First-principles data

r2SCAN run on MgCeNa2S4 (P2/m, monoclinic) finished: hole mass (at 4° from the normal to the bc plane) = 1.4 m_e, hole mass (at 4° from c) = 2.7 m_e, hole mass (along b) = 6.2 m_e